{"formula": "HfZr3Sn2N2", "sg": "P3m1, No. 156", "case": "Na replacing Zr (site 1 of 3), site fraction 1/12", "xc": "r²SCAN", "remark": "doubtful", "substitution energy [eV]": 1.55}